Simulation summary

1. bare (110) facet of RuO₂, etch step *OH + *OH → *O + H2O(g) (H2O forming from OH and a neighbouring OH; once the site has reacted with 2 HF), 1.18 nm² cell: r2SCAN+rVV10 (remark: r2SCAN+rVV10's magnetism here may be an artefact; the initial surface may have a lower form) zero-point correction to the activation barrier -0.16 eV
2. P63mc phase of GaN incorporating 2.7×10²¹ F atoms per cm³ in place of 6.25% of its N atoms, periodic array of neutral dopants, at the undoped r2SCAN lattice, site symmetry m, no spin-orbit coupling: LAK on r2SCAN geometries (remark: not checked against measurements; another form is close in energy, and other methods may prefer it; one dopant per cell can't show mixed charge states) number of free carriers per dopant in the host's bands 0.00
3. SiO₂ (amorphous, surface OH: 4.1 nm⁻²), band of the Si-O stretch of OH bonded to Si (mixed with the motion of the slab's own bonds; the lower in wavenumber of 2 such; 4 modes per cell) at the reacting site before the step O-H* + Hf(NEtMe)4 → O-Hf(NEtMe)3* + HNEtMe, 1.5 nm² cell: r2SCAN+rVV10 (remark: such values missed their lab check in r2SCAN+rVV10; one small patch, and a learned potential made the glass) harmonic wavenumber of the band's lowest mode 917 cm-1, harmonic wavenumber of the band's highest mode 998 cm-1, harmonic wavenumber (as seen by a field normal to the surface) 992 cm-1, harmonic wavenumber (as seen by a field parallel to the surface) 952 cm-1
4. AlN(10-10), with one OH on each top Al and one H on each top N, reaction O-H* + WF6 → O-WF5* + HF (first ligand exchange), 0.93 nm² cell: r2SCAN+rVV10 zero-point correction to the transition-state energy (relative to the separated reactants) 0.01 eV, zero-point correction to the reaction energy (from the separated reactants to the separated products) -0.08 eV
5. S substituting for Si at the coincidence interface of tetragonal MoSi2(110) with O-terminated α-quartz SiO2(0001), one solute atom per 1.59 nm², matched at 9:7 surface cells, rotated by 19°, SiO2 strained by 4.4% and 4%: r2SCAN (remark: this method missed its lab check; an idealized interface, with no sites tried inside the SiO2; the partner has distorted; the conductor would break within itself first; the fracture surfaces are metastable; the bare oxygen-rich face may have a lower form) Rice-Wang change in the work of separation per solute atom (negative if embrittling) (solute on the MoSi2 fracture surface) -1.46 eV, change in the work of separation per area (solute on the MoSi2 fracture surface) -0.15 J/m²
6. A-type La₂O₃, (Hf_La + Hᵢ) complex, charge -1, spin 1/2, about Cs symmetry, nucleus: H with 1 Hf at 2.10 Å and 4 La at 2.53 to 2.90 Å, part of the defect, 5.99 Å from the atom with the most spin: DD-PBE0 on HSE06 geometries (remark: a lower, rearranged state exists; the cell is far too small for this state) isotropic ¹H hyperfine coupling a 4.11 MHz, axial ¹H hyperfine coupling b (A∥ = a + 2b) 0.36 MHz, net spin on the atom (in its Voronoi cell) 0.002 electrons
7. bare Cu(111) slab, N atom (bonded to 2 C and Si) of intact adsorbed (di-sec-butylamino)silane, coverage 1.14 per nm²: r2SCAN+rVV10 shortest bond length N-C 1.48 Å, longest bond length N-C 1.49 Å, bond length N-Si 1.75 Å, height above the adsorbate-free surface's top heavy atom 2.9 Å
8. Si-O bond cleavage in SiF₃-OSiH₃ by H2O(aq) aided by AcOH, with SiF₃-OSiH₃ as a model cluster for SiO₂, 3 further explicit waters, etchant at 1 mol/L, an alternative to the lowest path found, associative path: LC-ωPBE-D3(BJ)/SMD//B3LYP-D4 (remark: this method missed its lab check; rough, as a constrained structure stands in for a saddle) Gibbs energy barrier at 25 °C (largest rise from the reactants or any minimum reached first) 31.9 kJ/mol
9. aqueous Zn–Se oxidation reaction between Br₂ and the Zn(OH)(H₂O)₂–SeH molecular cluster model of ZnSe, 3 further explicit waters, etchant at 1 mol/L, multistep oxidation: LC-ωPBE-D3(BJ)/SMD//B3LYP-D4 (remark: this method missed its lab check; includes the metal's uptake of water; the metal may hold too few waters) Gibbs energy of the reactant complex relative to the separated reactants (25 °C) 4.6 kJ/mol, Gibbs energy of the first transition state relative to the separated reactants (Se-Br forms, 25 °C) 8.4 kJ/mol, Gibbs energy of the intermediate relative to the separated reactants (with the bond whole and no new group other than water on the metal, 25 °C) -44.5 kJ/mol, Gibbs energy of the product complex relative to the separated reactants (25 °C) -122.5 kJ/mol
10. perovskite SrZrO3 with 1 La for Sr and 1 N for O in 8 formula units, lowest arrangement found, stress-free, space group Pm, pseudocubic axes a ≤ b ≤ c: PBEsol (remark: the same calculation in r2SCAN+rVV10 missed its lab check; the cell is polar, so this may be a frozen ferroelectric's response) soft-mode frequency along a 145 cm-1, soft-mode frequency along b 149 cm-1, soft-mode frequency along c 106 cm-1, soft-mode share of the ionic permittivity along a 0.14, soft-mode share of the ionic permittivity along b 0.12, soft-mode share of the ionic permittivity along c 0.13
11. CH₃OH adsorbed on O-precovered Mo(110) with 8.0 O atoms per nm², 1.12 nm² cell: RPBE//rev-vdW-DF2 (remark: the same calculation in rev-vdW-DF2 missed its lab check on clean surfaces) adsorption energy (negative if bound) -0.20 eV, change in adsorption energy from the clean surface (positive if weaker) 0.07 eV
12. gallium-doped ZrO₂ in the polar Pca2_1 phase, Ga on 6.25% of cation sites with compensating V_O on 1.56% of O sites, (111) film at -1% biaxial strain, one quasi-random Zr30Ga2O63 cell, lowest unconstrained path found for polarization reversal in 32 formula units: r2SCAN (remark: not checked against measurements; the polar phase is strongly distorted) switching barrier 16.2 meV per formula unit
13. phosphosilicate glass with one P to eight Si (modelled as Si32P4O74), reaction Si-O + H2S → Si-SH + H-O of one molecule with one Si-O bond, at one 1.62 Å bond picked as typical, with the attacked Si bonded to 4 O, and the leaving O to 2 Si at an angle of 141° to the bond: r2SCAN+rVV10 (remark: the glass is a bond-switching model; other bonds change too) zero-point correction to the transition-state energy (relative to the free gas and the empty glass) 0.01 eV, zero-point correction to the reaction energy (from the free gas and the empty glass) 0.12 eV
14. a-SiOₓ (x = 1.75, Si₄₀O₇₀ model), one NH3 molecule, at one cell's bottleneck, in a ring of 8 Si and 7 O atoms, centred 2.39 Å from the nearest atom of the undisturbed glass, closest contact H to O 1.98 Å: r2SCAN on r2SCAN+rVV10 geometries (remark: not checked against measurements; the glass is a bond-switching model) barrier to permeation (highest point of the easiest path through the glass, relative to the free gas) 0.45 eV, barrier to diffusion (highest point of the easiest path through the glass, relative to the lowest site) 0.87 eV
15. sapphire (Al₂O₃), Cl_O, charge +1, C2 symmetry, atom: the defect's Cl, with 4 Al and 2 O as neighbours: RPBE at r2SCAN's lattice single-atom (Einstein) wavenumber (stiffest axis, with all other atoms held) 483 cm-1
16. O interstitial near the amorphous Al₂O₃/amorphous In₃GaZn₂O₈ interface, 1.5 Å into the amorphous Al2O3 from interface 2, bonded to 2 O at charge +2, bonded to 2 Al + 1 Ga at charge -2, Fermi level at the VBM of amorphous In3GaZn2O8, against O2 molecules: HSE06 (remark: one site in one model; not converged with the cell's size; not checked against measurements) formation energy (charge +2) -0.30 eV
17. aqueous Ge–Sn oxidation reaction between H₂O₂ and the GeH₂(OH)–SnH₃ molecular cluster model of GeSn, 3 further explicit waters, etchant at 1 mol/L, multistep oxidation: LC-ωPBE-D3(BJ)/SMD//B3LYP-D4 (remark: this method missed its lab check) Gibbs energy barrier at 25 °C (largest rise from the reactants or any minimum reached first) 146.0 kJ/mol, log10 of the Eyring rate per bond in s⁻¹ (25 °C, 1 mol/L of etchant) -12.8
18. gas-phase GeH₄ activation by Ru(C₆H₆) through oxidative addition to yield RuH(C₆H₆)(GeH₃): ωB97M-V on a saddle from the learned potential OrbMol-v2 (remark: not checked against measurements; DFT didn't confirm this saddle) transition-state electronic energy relative to the separated reactants (singlet path) 32.8 kJ/mol
19. bare Pd(111) slab, Cl atom (bonded to 3 Pd of the surface) of reacted ClF3 (split into Cl (on Pd) and 3 × F (on Pd)), coverage 0.95 per nm²: PBEsol ΔSCF on r2SCAN+rVV10 geometries (remark: its lab check passed, but had no case like this; other products may be lower) core-level Cl 2p3/2 binding energy (from the Fermi level, calibrated to one measured line) 198.15 eV
20. zinc-blende GaAs [F-43m], B on Ga's site next to O on As's site, charge 0, spin 1/2, about C3v symmetry, nucleus: O with 3 Ga at 1.99 Å, part of the defect, 3.58 Å from the atom with the most spin: HSE06 (remark: this charge is never the stable one) net p spin on the atom (in its PAW sphere) 0.005 electrons
21. amorphous In-Ga oxide (In:Ga = 2:1), O atom (bonded to 3 In; 2.79 Å from the defect) at an O vacancy holding one H (charge -1; as H on metal; the missing O was bonded to 2 In and 1 Ga; nearest metals Ga at 1.9 Å, In at 2.2 Å, In at 2.3 Å, In at 3.0 Å and In at 3.6 Å): LAK on r2SCAN geometries (remark: such values missed their lab check; a learned potential made the glass; it may ionize in a larger cell; metals trap two of the electrons, and in HSE06 such forms are almost never as stable as charge +1; includes a lasting rearrangement of the glass) quadrupole coupling C_Q of ¹⁷O 5.06 MHz
22. fluorinated monoclinic ZrO2(-111), with 18.0 F per nm², ligand transfer F* + AlCl3 → Cl* + AlFCl2, which hands Cl to a top Zr atom (originally bonded to 5 F and 3 O), 1.33 nm² cell: rev-vdW-DF2//r2SCAN+rVV10 (remark: r2SCAN+rVV10 missed its lab check on barriers; a higher saddle may lie on the way; a more strongly bound state lies off this path; the starting site has a lower form; the surface is metastable, as it has a lower form) overall barrier (largest rise from any state to a later one, desorption included) 1.28 eV
23. bond cleavage in CH₃CH₂I* to yield C₂H₅* and I* on Ru(0001) with an acetylacetonate adlayer of 2.5 ligands nm⁻², 1.59 nm² cell, acac: acetylacetonate: harmonic transition-state theory on r2SCAN+rVV10//rev-vdW-DF2 (remark: the same calculation in rev-vdW-DF2 missed its lab check on clean surfaces' barriers; any barrier to entering the layer is left out) log10 of the reaction probability per collision from the gas (300 °C, if the layer doesn't block it) 0.0
24. O-site N near the a-HfO₂/a-In₃GaZn₂O₈ interface, 6.4 Å into the amorphous In3GaZn2O8 from interface 1, at a site bonded to 1 Ga + 2 In + 1 Zn: HSE06 (remark: one site in one model; a metastable level; the glass itself may hold the carrier; includes a wider rearrangement of the stack; not converged with the cell's size; its depth differs with its charge; this method missed its lab check; includes rebonding) mass-weighted displacement ΔQ between the charge states (+4/+3) 18.2 amu^½ Å
25. CH₂N(a) → HCN(a) + H(a) on the Al-terminated (100) face of NiAl: RPBE//rev-vdW-DF2 (remark: the barrier may be too low, as DFT didn't follow the whole path) activation barrier from the adsorbed reactant 0.72 eV
26. fluorine-on-oxygen substitutional defect in amorphous indium-gallium-zinc oxide (In:Ga:Zn molar ratio of 10:1:1), at an O site originally bonded to Zn at 2.03 Å, In at 2.13 Å, In at 2.16 Å, In at 2.37 Å, Fermi level at the conduction band minimum, against ½F2 and ½O2: DD-PBE0 (remark: a learned potential made the glass; not checked against measurements; one site in one model; includes a lasting rearrangement of the glass) formation energy (charge +1) -1.18 eV
27. a-InGaZnO₄ functionalized with OH at 6.9 groups/nm², N atom (in C4H12N2Zr; bonded to 2 C and Zr, and to Ga of the surface) of the adsorbed product of the step O-H* + O-Zr(NMe2)3* → (O)2Zr(NMe2)2* + HNMe2 (earlier: Zr(NMe2)4 binds at O-H and loses NMe2 as HNMe2), coverage 0.86 per nm²: r2SCAN on r2SCAN+rVV10 geometries (remark: one small patch, and a learned potential made the glass; the surface is metastable, as it has a lower form; the product may have lower forms) Bader charge of N (ground state) -1.22 e, Bader charge of N (with the core hole, counting its charge) -1.18 e, adsorbate's gain of Bader electrons with the core hole (which overstates the charge transfer) 0.33
28. unsupported (110) slab of rutile GeO₂ (space group P42/mnm) containing 6 cation layers, 2×1 cell, bare: r2SCAN+rVV10 (remark: not checked against measurements) spacing between cation layers 1 and 2 (counted from the surface, mean of both faces) 3.137 Å, spacing between cation layers 2 and 3 (counted from the surface, mean of both faces) 3.121 Å, spacing between cation layers 3 and 4 (counted from the surface, mean of both faces) 3.106 Å
29. amorphous MgSiO3, reaction Mg-O + HCl → Mg-Cl + H-O of one molecule with one Mg-O bond, at one 1.91 Å bond picked for a low transition state, with the attacked Mg bonded to 5 O, and the leaving O to 1 Si and 2 Mg at angles of 88° and 170° to the bond: PBE0-D3(BJ) on r2SCAN+rVV10 geometries (remark: a learned potential made the glass) calculated gap of the cell at Γ (before the molecule comes) 6.18 eV
30. 4H-SiC [#186], Re_Si, 4H polytype, charge +1, spin 1, on the quasi-cubic site of Si, about C3v symmetry, nucleus: Si with 4 C at 1.87 to 1.91 Å, 3.09 Å from the atom with the most spin, mean of 3 alike: HSE06 net spin on the atom (in its Voronoi cell) 0.022 electrons, net s spin on the atom (in its PAW sphere) 0.006 electrons, net p spin on the atom (in its PAW sphere) 0.012 electrons, net d spin on the atom (in its PAW sphere) 0.001 electrons
31. non-crystalline In-Zn oxide of metal composition In:Zn = 2:1, O atom (neighbours Zn at 2.05 Å (which has 4 O), In at 2.09 Å (5 O), In at 2.22 Å (6 O), In at 2.22 Å (6 O); 3.5 Å from the defect) at an O vacancy holding one H (charge -1; as H on metal; the missing O was bonded to 2 In and 1 Zn; nearest metals In at 1.4 Å, In at 2.0 Å, Zn at 3.1 Å, Zn at 3.2 Å and In at 3.7 Å): r2SCAN ΔSCF (remark: not checked against measurements; a learned potential made the glass; metals trap two of the electrons, and in HSE06 such forms are almost never as stable as charge +1; includes a lasting rearrangement of the glass; without the cell's charged background, about 0.2 eV higher per unit of positive charge) core-level O 1s binding-energy shift (relative to its element's mean in the defect-free film) 0.09 eV
32. transition state for diffusion of C into the Ni-terminated δ-Ni2Si(100) surface, axes b < a < c, 1.9 C atoms/nm², between its most stable site on the surface and that up to 2.15 Å deep: rev-vdW-DF2 (remark: the highest saddle may be that of a move along the surface) height of C above the clean surface's top atoms 0.28 Å, distance from C to the nearest Ni 1.88 Å, distance from C to the nearest Si 1.91 Å, Bader charge of C -1.04 e